LaFeRuGe2 (space group I-4m2)
functional: HSE
electronic DOS in a window of about ±0.4 eV centered on the Fermi energy: 0.394 states/eV per atom

Ta2O5 (space group Cmmm), V substituting for Ta, 1 in 8
functional: HSE
ΔE_sub: 2.6 eV

Zn6SSe5 (space group No. 25), neutral point defect V_Se (site 3 of 3), 24-atom cell
functional: RS-DDH
calculated maximum gap around the Fermi energy: 1.832 eV
calculated E_gap (HOMO-LUMO): 1.832 eV

Ru-Co-Cu compound RuCo2Cu (space group No. 119), (100) face, 5.3 Å film
functional: r²SCAN
electronic DOS in a window of about ±0.2 eV centered on the Fermi energy: 0.579 states/eV per atom
near-EF spin polarization: -43.77 %
highest spin moment of any atom: 2.164 Bohr magnetons

Ti6CuTe2, (10-10) film, about 12 Å thick (on the ordered crystal's own axes), with Zr for the outermost Ti
functional: PBEsol+DMFT
calculated electronic band gap: 0.0 eV

eta-Ti3N2(11-20) (space group No. 166), 7.5 Å film
functional: HSE
calculated electronic band gap: 0.0 eV

hafnium rhodium nickel boride (Hf3Rh3Ni2B) (space group No. 189), neutral point defect Hf_Rh, 27-atom cell, from the pure elements
functional: DFT-LDA
remark: doubtful: it includes the strain energy of another functional's geometry
formation enthalpy: 1.5 eV

Ti5Al2C3 (space group R-3m)
functional: r²SCAN
electronic DOS in a window of about ±0.4 eV centered on the Fermi energy: 0.328 states/eV per atom

potassium indium oxide (KInO2) (space group No. 194)
functional: GGA-PBEsol
average volume per atom: 14 Å^3/atom

hafnium niobium nitride (Hf4NbN5) (space group No. 87), neutral point defect V_N (next to 5 Hf and 1 Nb), 30-atom cell
functional: r²SCAN
average displacement of first-nearest-neighbor atoms away from the defect site: -0.015 Å
maximum atomic displacement in the host lattice: 0.102 Å

Ba4Pd3 (space group I-43d), neutral Ba vacancy, 28-atom cell, Ba-rich
functional: r²SCAN
formation enthalpy: 1.7 eV

CsCuCdSe2 (space group C2/m), neutral Cu vacancy, 30-atom cell
functional: HSE
calculated maximum gap around the Fermi energy: 2.405 eV
calculated E_gap (HOMO-LUMO): 0.000 eV
total magnetic moment per cell: 1 Bohr magnetons
highest spin moment of any atom: 0.148 Bohr magnetons